First-principles data

Calculations on the Al(111)/wz-GaN(0001)/Al(111) heterostructure under short-circuit conditions (8 cation planes thick, fcc Al strained to fit the film, single domain) with PBEsol in Quantum ESPRESSO on r2SCAN+rVV10 geometries (remark: the same calculation in HSE06 missed its lab check; an electrode reconstructed; an interface reacted; sensitive to the k-mesh; in GaN, electron barriers came out too high and hole barriers too low) yield an n-type Schottky barrier with polarisation pointing away from the interface of 0.41 eV, an electron SBH at the interface on the head side of the polarization vector of 0.54 eV, a hole Schottky barrier height with polarization pointing away from the interface of 1.53 eV and a Φ_p (P pointing toward the interface) of 1.40 eV.

Calculations on a Cl atom (bonded to Ti; Cl-Ti 2.24 Å) of intact adsorbed TiCl4 on clean CoSi2(111) surface with Si–Co–Si trilayer termination (at a coverage of 0.91/nm²) with r2SCAN+rVV10 (remark: at best metastable, as a reacted form is lower) yield a height relative to the topmost heavy atom of the surface before adsorption of 2.8 angstrom.

Calculations on the H-transfer step from adsorbed CHCHCHCHCCHC to the Ir(111) surface, CHCHCHCHCCHC* → CCHCHCHCCHC* + H* with optB88-vdW//rev-vdW-DF2 (remark: not checked against measurements) yield a surface reaction energy ΔE, each adsorbate in its own cell of -0.09 eV.

With r2SCAN+rVV10, we obtain for the reaction HfCp2Cl2 → Hf(C5H5)2Cl* + Cl* (HfCp2Cl2 = dichlorobis(cyclopentadienyl)hafnium) on m-ZrO2(-111) hydroxylated with 4.5 bridging OH nm⁻² (1.33 nm² supercell) (remark: this method missed its lab check on barriers) a TS energy relative to separated reactants of -1.51 eV.

With r2SCAN+rVV10, we obtain for a free-standing (0001) film of 10 cation layers cut from wurtzite (P63mc) GaN (2×2 cell, with 3 × (OH⁻ added on the positive face and H⁺ added on the negative face) per 35 Å² cell) (remark: not checked against measurements) a CN_eff (cation layer 1 from the polarization's positive face) of 3.9, a CN_eff (cation layer 2 from the polarization's positive face) of 4.0, a CN_eff (cation layer 3 from the polarization's positive face) of 4.0, a CN_eff (cation layer 4 from the polarization's positive face) of 4.0, a CN_eff (cation layer 5 from the polarization's positive face) of 4.0 and a CN_eff (cation layer 6 from the polarization's positive face) of 4.0.

With HSE06 + transition-state theory with r2SCAN prefactors, we obtain for amorphous indium gallium zinc oxide (In:Ga:Zn = 1:2:1 in atomic ratio) with interstitial hydrogen (average of all samples) (remark: a learned potential made the glass; the activation energy is too high, to judge by measurements) a log10 of the effective defect diffusivity in cm²/s at 100 °C, Fermi level at the conduction band minimum, including trapping at charge -1 of -19.0, a log10 of the effective defect diffusivity in cm²/s at 200 °C, Fermi level at the conduction band minimum, including trapping at charge -1 of -15.3, a log10 of the effective defect diffusivity in cm²/s at 300 °C, Fermi level at the conduction band minimum, including trapping at charge -1 of -12.9 and a log10 of the effective defect diffusivity in cm²/s at 400 °C, Fermi level at the conduction band minimum, including trapping at charge -1 of -11.2.

Calculations on hexagonal zirconium nickel phosphide Zr2NiP2 (No. 194) (cell and coordinates from the r²SCAN meta-GGA) with DFT (r2SCAN) yield a ⟨v_F⟩ of 5.16 ×10⁵ m/s.

With LAK on r2SCAN geometries, we obtain for an O atom (bonded to 1 In and 3 Zn at 1.94 to 2.13 Å) in amorphous In-Zn oxide (In:Zn = 1:3) (defect-free, quenched sample 1) (remark: such values missed their lab check; a learned potential made the glass) a ¹⁷O NMR quadrupolar coupling parameter C_Q of -1.29 MHz.

Calculations on gaseous Mg(NH2)(OiPr) (name: amido(isopropoxo)magnesium) with CCSD(T)//ωB97X-D3(BJ) (remark: not checked against measurements) yield an IE_v of 8.90 eV, an IE_ad of 8.63 eV, an adiabatic electron affinity (AEA) of 0.35 eV and a VDE of the anion of 0.98 eV.

With ωB97M(2)//PBE0-D3(BJ), we obtain for the gas-phase reaction BiH2Cl → BiH2 + Cl (remark: not checked against measurements) a bond-breaking enthalpy at 298 K of 294.6 kJ/mol.

Calculations on the aqueous half-reaction [CrO3(OH)]⁻ + 2 H2O + 3 H⁺ + 3 e⁻ ⇌ [Cr(OH)4(H2O)2]⁻ with PBE0-D3(BJ)/SMD//B3LYP-D4 with 12 explicit outer waters (remark: the method's mean absolute error on like measurements is 0.19 V) yield a standard reduction potential on the SHE scale of 1.18 V.

With ωB97M-V//ωB97X-D3(BJ), we obtain for the gas-phase dissociation MeCN → CH2CN + H (parent molecule: acetonitrile) (remark: not checked against measurements) a bond dissociation energy D_0 of 4.07 eV.

With DFT (r2SCAN), we obtain for a Zn atom (bonded to 4 O; 2.10 Å from the defect) at an O vacancy holding one H (charge -1; as H on metal; the missing O was bonded to 4 Zn; nearest metals Zn at 1.6 Å, Zn at 1.8 Å, Zn at 1.9 Å, Zn at 2.1 Å and Zn at 2.9 Å) in a-GaZnO (Ga:Zn = 1:2) (remark: not checked against measurements; a learned potential made the glass; it may ionize in a larger cell; metals trap two of the electrons, and in HSE06 such forms are almost never as stable as charge +1; without the cell's charged background, about 0.2 eV higher per unit of positive charge; with the core hole its sign may differ) a Zn 1s binding energy shift in the initial-state approximation, relative to the Zn mean in the pristine film of 0.17 eV and an initial-state contribution to the Zn 1s binding energy shift, referenced to the same atom with no defect present of 0.02 eV.

With transition-state theory on HSE06-D3(BJ)//r2SCAN+rVV10, we obtain for the reaction [C6H6N]* + Ru(EtCp)2 → EtCp* + [C6H6N]Ru(EtCp) (Ru(EtCp)2 = bis(ethylcyclopentadienyl)ruthenium) at a full inhibitor layer of aniline (bound by aniline + OH* → C6H6N* + H2O; 4.5 per nm²) on amorphous Al2O3 with 7.2 OH/nm² (1.11 nm² supercell, gas pressure 10 Pa) (remark: not checked against measurements; a surface atom is drawn up, over an unknown barrier; an inhibitor lifts off the surface, over an unknown barrier; from a constrained structure, not a true saddle; one patch of a glass that a learned potential made; the slab has a lower form; with estimated vibrations) an activation energy for reaction out of the adsorbed state from the Arrhenius equation at 250 °C of 6.20 eV, a log10 of the surface reaction rate constant relative to the adsorbed state, k in s⁻¹, T = 250 °C of -47.8 and a log10 of the reactive sticking probability at 250 °C of -60.1.

With CCSD(T)//ωB97X-D3(BJ), we obtain for the gas-phase dissociation BEt2 → BEt + C2H5 (remark: not checked against measurements) a bond dissociation energy D_0 of 2.96 eV.

Calculations on Pca2₁ Hf0.5Zr0.5O2 with 6.25% Gd on cation sites, compensated by vacancies on 1.56% of O sites (in-plane lattice fixed to the polar phase's (001) plane at -2% biaxial strain, most stable orientation of this phase, one Hf15Zr15Gd2O63 special quasirandom structure) with HSE06 on r2SCAN+rVV10 geometries (remark: not checked against measurements; 4f levels left out) yield a calculated VBM–CBM gap (counting any defect levels) of 4.92 eV.

With transition-state theory on rev-vdW-DF2//r2SCAN+rVV10, we obtain for the reaction O-H* + MoO2Cl2 → O-MoO2Cl* + HCl at a full inhibitor layer of hexamethyldisilazane (bound by SiMe3(NHSiMe3) + H* → SiC3H9* + SiC3H11N; 2.8 per nm²) on amorphous SiO2 with 4.1 OH/nm² (1.45 nm² supercell, gas pressure 10 Pa) (remark: not checked against measurements; one patch of a glass that a learned potential made; the slab has a lower form; with estimated vibrations) an activation energy for reaction out of the adsorbed state from the Arrhenius equation at 400 °C of 1.19 eV, a log10 of the surface reaction rate constant relative to the adsorbed state, k in s⁻¹, T = 400 °C of 2.5, a decadic logarithm of the reverse reaction rate constant, k in s⁻¹, at 400 °C of 7.9 and a log10 of the reactive sticking probability at 400 °C of -12.6.

Calculations on a fluorine substitutional on oxygen in monoclinic indium gallium zinc oxide InGaZnO4 (No. 10) (Ga and Zn ordered in rows, charge +1, Cs symmetry, atom: the defect's F, with 1 Zn and 3 In as neighbours) with PBEsol at r2SCAN's lattice yield an Einstein wavenumber ν̃_E in the stiffest direction with the remaining atoms held fixed of 331 1/cm.

Calculations on a freestanding (0001) thin film (t = 0.65 nm) of hexagonal Os (No. 194) (d = 3 ML, current parallel to [11-20], T = 300 K) with PBEsol + non-self-consistent spin-orbit coupling on rescaled r2SCAN geometries (remark: not checked against measurements) yield a conductance per unit width in the ballistic limit (Fermi energy shifted by -0.2 eV) of 9.84 G₀/nm, a conductance per unit width in the ballistic limit (Fermi energy shifted by -0.1 eV) of 11.3 G₀/nm, a conductance per unit width in the ballistic limit (Fermi energy shifted by +0.1 eV) of 12.4 G₀/nm and a conductance per unit width in the ballistic limit (Fermi energy shifted by +0.2 eV) of 12.5 G₀/nm.

With hybrid DFT (HSE06), we obtain for the O vacancy in Ru(0001)/a-SiO2/Ru(0001) with Δn_O = +1.1 nm⁻² (amorphous SiO2 region, 8.0 Å away from the last atomic plane of the electrode at interface 2, bonded to 2×Si, 10.5×10¹³ cm⁻²) (remark: one site in one model; run without spin; not checked against measurements) a formation energy at the metal gate Fermi level, chemical potential from O2 molecules of 5.63 eV, an energy change on transferring O from this site to an interstitial site within the gate metal (negative if favorable) of 6.79 eV and a relocation energy of oxygen from this site to the nearest interface (negative if favorable) of 2.77 eV.

Calculations on interstitial O near the interfaces of the HfO2/SiO2 stack on Si(001) (0.8 Å into the Si from interface 1, the upper (001) face of Si against SiO2, bonded to 2 Si at charge 0) with hybrid DFT (HSE06) (remark: one site in one model) yield a net magnetic moment (spin only) in charge state 0 of 0.00 μ_B, an O–Si bond length, the shortest bond of the O atom, in charge state 0 of 1.612 angstrom and a Q(O) from IAO analysis, charge state 0 of -0.91 e.

Calculations on a Ga atom (with a share of the trapped electrons; neighbours O at 1.92, 1.92 and 1.93 Å; H at 2.15 Å; nearest metal Ga at 2.44 Å; 1.54 Å from the defect) at an O vacancy holding one H (charge -1; as H on metal; the missing O was bonded to 3 Ga; nearest metals Ga at 1.5 Å, Ga at 1.7 Å, Ga at 1.9 Å, Ga at 3.3 Å and Ga at 3.5 Å) in a-GaZnO (Ga:Zn = 5:1) with LAK ΔSCF on r2SCAN geometries (remark: not checked against measurements; a learned potential made the glass; metals trap two of the electrons, and in HSE06 such forms are almost never as stable as charge +1; without the cell's charged background, about 0.2 eV higher per unit of positive charge) yield a Ga 2p core-level binding energy shift relative to the Ga average in the defect-free film of -0.48 eV.

Calculations on an O atom (neighbours Ga at 1.89 Å (which has 4 O), Ga at 1.90 Å (3 O), Zn at 2.05 Å (4 O), Zn at 2.37 Å (4 O); 2.36 Å from the defect) at an O vacancy (charge 0; the missing O was bonded to 1 In, 1 Ga and 2 Zn; nearest metals Ga at 1.7 Å, In at 1.9 Å, Zn at 2.4 Å, Zn at 2.9 Å and Zn at 2.9 Å) in amorphous InGaZnO_x (In/Ga/Zn molar ratio 3/1/2) with LAK with a full core hole on r2SCAN geometries (remark: such values missed their lab check; a learned potential made the glass; includes a lasting rearrangement of the glass) yield an E_onset(with defect) − E_onset(without defect) for the same atom's O K-edge absorption of 0.02 eV and an O K-edge absorption centroid shift relative to the same atom without the defect of -0.30 eV.

With ωB97X-D3(BJ), we obtain for gaseous RhH(CH2CHCH2)2 a net dipole moment of 0.35 D.

With DFT (r2SCAN), we obtain for polar orthorhombic (Pca21) Hf0.5Zr0.5O2 with Y on 6.25% of the cation sites and compensating vacancies on 1.56% of the O sites ((001) film at +2% biaxial strain, one quasi-random Hf15Zr15Y2O63 cell, single domain, axis 1 the long one and 3 along the polarization as counted from fluorite) (remark: not checked against measurements) a d33,f (clamped film, out-of-plane) of -5.63 pm/V.

Calculations on the Zr_Cu + O_i defect complex in cubic Cu (No. 225) (108 atoms in the defect-free supercell) with DFT (r2SCAN) (remark: not checked against measurements; only an order of magnitude, with no vibrational entropy) yield a log₁₀ K_pair at 100 °C (dilute-limit equilibrium ratio of pair concentration to the product of isolated-solute concentrations, all per host atom) of 16.4 and a log₁₀ K_pair at 400 °C (dilute-limit equilibrium ratio of pair concentration to the product of isolated-solute concentrations, all per host atom) of 9.5.

With HISS, we obtain for O_i in a-In-Ga-O (In:Ga = 1:1) (at a site where it rests at charge 0 as a peroxide ion, with O bonded to In at 2.19 Å, In at 2.24 Å, Ga at 2.33 Å, and O bonded to Ga at 1.87 Å, In at 2.36 Å) (remark: a learned potential made the glass; not checked against measurements, and a related check on crystals missed; a single hole may be bound too weakly; one site in one model) an E_CBM - E(0/−1) of 1.28 eV, an E_CBM - E(−1/−2) of 1.19 eV, an E(0/−1) - E_VBM of 2.23 eV and an E(−1/−2) - E_VBM of 2.31 eV.

With transition-state theory on ωB97M-V//PBE0-D3(BJ), we obtain for the gas-phase reaction HfCp2Cl2 + HF → HfCpFCl2 + CpH (remark: not checked against measurements; the barrier from the reactants' complex may be much higher) a log10 of the reaction frequency per molecule (s⁻¹) in 100 Pa of co-reactant at 200 °C of -7.3, a log10 of the reaction frequency per molecule (s⁻¹) in 100 Pa of co-reactant at 300 °C of -5.6 and a log10 of the reaction frequency per molecule (s⁻¹) in 100 Pa of co-reactant at 400 °C of -4.4.

Calculations on amorphous indium gallium zinc oxide (In:Ga:Zn = 1:4:1 in atomic ratio) with interstitial oxygen (at a site where it rests at charge 0 as a peroxide ion, with O bonded to Ga at 1.91 Å, Zn at 1.94 Å, and O bonded to Ga at 1.86 Å, In at 2.26 Å) with hybrid DFT (HSE06) (remark: a learned potential made the glass; not checked against measurements, and a related check on crystals missed; the RPA puts such levels lower in energy; one site in one model; includes a lasting rearrangement of the glass) yield an E_CBM - E(0/−2) of 1.24 eV.

Calculations on the gas-phase reaction ScBr3 → ScBr2 + Br with ωB97M-V//PBE0-D3(BJ) (remark: not checked against measurements; unsure, as CCSD(T) disagrees) yield a reaction enthalpy at 298 K of 407.7 kJ/mol.

With DFT (r2SCAN), we obtain for an O2 molecule at an interstitial site in amorphous InGaZnO with an In:Ga:Zn ratio of 1:3:2 (charge state 0, triplet O2, neither O atom bonded to a metal) (remark: a learned potential made the glass) an interatomic distance in the O–O bond of 1.220 angstrom, a highest local vibrational mode frequency of the defect (harmonic, frozen host) of 1460 1/cm and an average Bader effective charge of the O in question of -0.10 e.

Calculations on Hf0.5Zr0.5O2 in the monoclinic P21/c phase (in-plane lattice fixed to the polar phase's (101) plane at -1% biaxial strain, most stable orientation of this phase, one Hf16Zr16O64 special quasirandom structure) with r2SCAN+rVV10 (remark: the monoclinic phase is strongly distorted) yield a density ρ of 7.851 g/cm3 and an effective polar optical phonon frequency of 212 1/cm.